First-principles data

Crystal; Symmetry; Functional; Result
PtAuIn; Pmc21; r2SCAN; "average QTAIM charge of Pt -0.58 e; average QTAIM charge of Au -0.36 e; average QTAIM charge of In 0.93 e"
Mg3Ag2In3; R32; r2SCAN; "average QTAIM charge of Mg 1.52 e; average QTAIM charge of Ag -1.07 e; average QTAIM charge of In -0.80 e"